First-principles data

We ran MACE-MPA-0 (machine-learned potential) on ilmenite-type MgSnO3 (space group R-3) and found that its cell volume per atom is 11.7 Å³/atom.

We ran PET-OMat-S (machine-learned potential) on La2RuAlO6 (space group #123) and found that its cell volume per atom is 11.8 Å³/atom.

We ran DFT-PBEsol on Co3Cu4Pt (space group #156) ((0001)-plane biaxial strain: +0.8%) and found that its cell volume per atom is 11.8 Å³/atom.

We ran DFT-r2SCAN on Ru2RhNi (space group P2/m) (at 5 GPa) and found that its cell volume per atom is 12.7 Å³/atom.